## gaseous LaCl3(CO)⁺, doublet, cation of: carbonyltrichlorolanthanum
ωB97X-D3(BJ) results
highest Hirshfeld spin population on one Cl atom: 0.51
Hirshfeld spin population on the carbonyl ligand: 0.00